Computed values

* SnCa2O4 (space group Pbam), Mg_Sn center, substituted fraction x = 1/4: r2SCAN+rVV10 net spin moment of the cell 2 μB, largest spin moment on one atom 0.446 μB
* ZnSrO2(11-20) surface (space group R-3m), 5.7 Å thick film: HSE06 electron affinity 1.80 eV
* VTaSi(001) surface (space group Pnma), 15.7 Å thick film: r2SCAN+SOC density of states within about 0.2 eV of the Fermi level 0.545 states/eV per atom
* SnPt2SrAs(010) surface (space group P21/m), 4.5 Å thick film: HSE06 (remark: doubtful: it includes the strain energy of another functional's geometry) surface energy 0.68 J/m2
* BiK2Rb (space group P-6m2), Sr_K center (next to 3 Bi and 6 K), substituted fraction x = 1/12: r²SCAN lattice constant a 6.194 Å, lattice constant c 11.39 Å, mean distance from the doped site to its 9 nearest neighbours 3.867 Å, change in volume per atom 0.054 %
* BaAgBi (space group P63/mmc), As substituting for Bi, 1 in 8: HSE06 computed gap between filled and empty levels 0.000 eV
* Mg4SeTe3(11-20) surface (space group R3m), 8.9 Å thick film: PBEsol+D3(BJ) ionization potential 5.88 eV
* PdBaO3 (space group C2/m): r²SCAN (remark: doubtful) electron effective mass 1.16 m_e
* L12 PtFe3 (space group Pm-3m), Sn_Fe center, substituted fraction x = 1/24: GGA-PBEsol density of states within about 0.4 eV of the Fermi level 1.167 states/eV per atom, spin polarisation near the Fermi level -25.13 %, net spin moment of the cell 60.38 μB, largest spin moment on one atom 2.710 μB
* Mo8Ti2Ge3Si3 (space group P1), V_Si× center (site 2 of 2), cell size N_atoms = 32: GGA-PBEsol (remark: doubtful: it relaxed to a cell whose proportions differ from the given one's by over 8%) density of states within about 0.4 eV of the Fermi level 0.579 states/eV per atom
* Ga2ZnO4 spinel, Ti_Zn center, with 12.5% titanium: HSE06 (remark: doubtful: the moment doesn't fit the electron count, so bands are partly filled on this k-mesh) computed widest gap near the Fermi level 4.345 eV, computed gap between filled and empty levels 0.000 eV, net spin moment of the cell 1.75 μB, largest spin moment on one atom 1.487 μB
* AgPd2Se4 (space group I41/amd), In_Ag center, substituted fraction x = 1/4: r²SCAN density of states within about 0.4 eV of the Fermi level 0.528 states/eV per atom
* GaRhMg2 (space group P63/mmc), Ga_Rh× center, 32-atom cell, μ_i = μ_i(pure element): r2SCAN+SOC (remark: doubtful: it includes the strain energy of another functional's geometry) formation energy 0.66 eV
* Fe2Cu3MnGe6 (space group C2/m): r²SCAN volume 15.1 Å³/atom
* Ni5Pt2Fe2Mn (space group P4/mmm): PBEsol+DMFT largest lasting moment of a d shell in the paramagnet 3.326 μB, largest instantaneous moment of a d shell 3.529 μB
* Cd6SeTe5 (space group P1), neutral Te vacancy (site 4 of 5), 24-atom cell: TPSSh computed widest gap near the Fermi level 1.529 eV, computed gap between filled and empty levels 1.529 eV
* MoSeTe (space group Imm2): rVV10 hole mass (harmonic mean over directions) 1.341 m_e, shear modulus (Hill average) 26.93 GPa, Young's modulus (Hill average) 66.95 GPa, Poisson's ratio (Hill average) 0.243
* InNaGe2O6 (space group C2/c), V_Ge× center, 40-atom cell, μ_i = μ_i(pure element): HSE06 formation energy 9.53 eV
* InCuGa2O4 (space group C2/m), neutral In vacancy, 32-atom cell, from the pure elements: PET-OMAD-S (machine-learned potential) formation energy 0.50 eV
* AuPd3La2Sb4 (space group P-4m2): r2SCAN+SOC density of states within about 0.4 eV of the Fermi level 0.364 states/eV per atom
* ZnAg4Sc5(110) surface (space group P4/mmm), 9.5 Å thick film: r2SCAN+D3(BJ) (remark: doubtful: it includes the strain energy of another functional's geometry) surface energy 1.56 J/m2
* UCo2Si2 (space group Fmmm), neutral H interstitial, 30-atom cell: GGA-PBEsol density of states within about 0.4 eV of the Fermi level 1.495 states/eV per atom, spin polarisation near the Fermi level 9.88 %, net spin moment of the cell 6.449 μB, largest spin moment on one atom 1.323 μB
* CoPtGe, film, in (010) orientation,, around 9 Å in thickness, indices relative to the ordered structure's axes: GGA-PBEsol density of states within about 0.2 eV of the Fermi level 0.951 states/eV per atom
* In2CuNi2 (space group P3m1): SevenNet-0 (machine-learned potential) (remark: without LO-TO splitting) highest zone-center phonon 229 cm-1
* InAg2BaSe4 (space group I-42m), V_Se× center, cell size N_atoms = 32: r2SCAN+SOC density of states within about 0.4 eV of the Fermi level 0.215 states/eV per atom
* Ta8Ni (space group I4/mmm), (110) surface, 13.5 Å film: optPBE-vdW density of states within about 0.2 eV of the Fermi level 1.105 states/eV per atom
* Al3InAs2Sb2(11-20) surface (space group P3m1), 6.4 Å thick film: HSE06 mean distance to the nearest neighbour 2.548 Å, distance between the film's outermost nuclei 5.217 Å, shortest distance between two atoms 2.408 Å
* Fe3Ge2(10-11) surface (space group R-3m), 8.3 Å thick film: GGA-PBEsol magnetic moment 1.01 μB/atom
* Y2Ir2O7 (space group Fd-3m), Cl substituting for O (next to 2 Ir), 1 in 28: GGA-PBEsol density of states within about 0.4 eV of the Fermi level 0.416 states/eV per atom
* Al2GaZr (space group I4/mmm), Ga_Al× center, 36-atom cell, μ_i = μ_i(pure element): GGA-PBEsol formation energy -0.08 eV
* GaCr2Se4 (space group Fd-3m), Ar_i× center, 28-atom cell, μ_i = μ_i(pure element): r²SCAN formation energy 3.27 eV
* HfTaSi2C4 (space group P3m1), (11-20) surface, 4.9 Å film: GGA-PBEsol surface energy 2.04 J/m2